DFT-r2SCAN predicts that a Ti atom (bonded to 5 N at 2.05 to 2.16 Å; 2.2 Å from the defect's centre; 4.3 Å into the electrode from the electrode's other outer plane) at an N vacancy (4.3 Å into the electrode from the electrode's outer plane) in a stack of amorphous Al$_2$O$_3$ sandwiched between TiN(001) electrodes with 5.2 additional O atoms/nm² (remark: one small model of the interface; the stack has a lower, rebuilt form) has a Bader partial charge q of titanium (ground state) of 1.54 e.
RPBE on rescaled r2SCAN geometries gives a freestanding (10$\bar{1}$0) thin film (t = 1.27 nm) of hexagonal titanium (P6$_3$/mmc) (10-atomic-layer slab, Ti-terminated on both sides with an unrelaxed first interlayer spacing of 0.85 Å) (remark: functionals differ widely on its moments) a max. site magnetic moment of 0.42 μ_B, a minimum atomic magnetic moment m$_{min}$ (negative when opposite to the largest moment) of -0.06 μ_B and a summed site magnetic moments Σm_i per 10-atom cell of 1.38 μ_B.
RPBE//rev-vdW-DF2 gives the H-transfer step from adsorbed CH$_3$C to the Ir(100) surface, CH$_3$C* → CH$_2$C* + H* (remark: not checked against measurements) an energy change of the surface reaction, each species adsorbed on its own of 0.24 eV.
r2SCAN on HSE06 geometries predicts that the (Li$_{\mathrm{Ga}}$ + P$_{\mathrm{N}}$) complex in wurtzite gallium mononitride (charge +1, spin 1/2, about C1 symmetry, nucleus: N with 1 P at 1.75 Å, 2 Ga at 1.99 to 2.00 Å and 1 Li at 2.00 Å, 1.75 Å from the atom with the most spin) (remark: this charge is never the stable one; in a test radical the isotropic part was over 25% off the all-electron value) has a ¹⁴N isotropic hyperfine coupling constant of 3.58 MHz and a ¹⁴N anisotropic hyperfine constant b (A∥ = a + 2b) of 3.15 MHz.